orthorhombic lithium gallium sulfide by HSE06 -> magnetic moment 0.0 μB per atom
Cs2AlVF6 [I4/mmm] by r2SCAN -> calculated density 4.41 g cm⁻³, signed distance to the hull of all other phases (positive above) 164 meV/atom, cohesive energy 4.59 eV atom⁻¹
KPdAs₃ [Cmcm] by HSEsol -> calculated energy band gap 0.8 eV
Ti2Fe2AlC3 [P63/mmc] by r2SCAN -> mean atomic volume 10 Å³ per atom
Cs2CdI4 [I-42m] by r2SCAN -> formation energy from the elements -1.3 eV atom⁻¹
Mn₂Fe₂N [P4/mmm] by r2SCAN -> maximum magnetic moment on an individual atom 3.08 μ_B, saturation magnetic polarisation Js 2.46 T, abs(P(EF)) 40 %, magnetic energy difference ΔE = E_other − EFM (lowest-energy other order) 63 meV per magnetic atom
2H-SnS2 [P-3m1] by r2SCAN+rVV10 -> calculated density 4.39 g cm⁻³, signed distance to the hull of all other phases (positive above) -86 meV/atom, cohesive energy 3.73 eV atom⁻¹ [observed: density = 4.5 g/cm³ (hexagonal), cohesive energy = 3.49 eV per atom (heats of formation)]
caesium germanium bromide [P2₁2₁2₁] by HSE06 -> calculated energy band gap 3.8 eV
Pb4CuO5 [C2/m] by r2SCAN -> mean atomic volume 21 Å³ per atom
Hf2WB6 [R-3m] by PBE -> magnetic moment 0.0 μB per atom
barium cadmium tantalate [P3̄m1] by DD-r2SCANH with spin-orbit coupling -> calculated energy band gap 5.9 eV
KNiO₂ [Cmcm] by r2SCAN -> mean atomic volume 17 Å³ per atom
Na₂ZrGeSe₄ [P2/m] by r2SCAN+rVV10 -> mean atomic volume 23 Å³ per atom
3R-silver indium oxide by r2SCAN -> formation energy from the elements -1.2 eV atom⁻¹
LuScIrZn [P4/nmm] by r2SCAN -> calculated energy band gap 0.0 eV
EuRh3B2 [P6/mmm] by PBE -> formation energy from the elements -0.6 eV atom⁻¹